DFT results

## bare Cu(111) versus methylated amorphous SiO2 (a model of SiOCH), with 2.8 Si-CH3 and 1.4 OH per nm², initial uptake of bis(ethylcyclopentadienyl)ruthenium after the inhibitor CF3COOH (100 Pa; a full layer wherever it stays), precursor at 10 Pa
transition-state theory on rev-vdW-DF2//r2SCAN+rVV10 (no better than guessing on published processes) results
remark: this method missed its lab check on sticking probabilities; first steps on ideal surfaces, not a film's selectivity; one patch of a glass that a learned potential made; the limits are for a further step that takes 1 s or no time; the slab may have a lower form; this approach missed its lab check on selectivity; uptake on Cu(111) may be too low; uptake on SiOCH may be too high
log10 uptake-rate ratio, Cu(111) over SiOCH, at 350 °C (lower bound): 8.9
maximum log10 ratio of uptake rates, Cu(111) over SiOCH, at 350 °C (upper bound): 10.4